DFT results

La2MgHfO6 (space group P21/c) | DFT-HSE06 | theoretical band gap: 6.2 eV